Calculated properties

hexagonal Zr5GeSb3 (P63/mcm)
functional: DFT-r2SCAN
ΔH_f: -0.89 eV atom⁻¹

orthorhombic WNbB2 (Amm2), (111) surface
functional: DFT-r2SCAN
E_ads of CO (r2SCAN): -1.92 eV